Simulation summary

1. TaFe2Ni2Zn (No. 115), (2+2) SL: r2SCAN (remark: doubtful) orbital magnetic moment of the most magnetic element 0.056 Bohr magnetons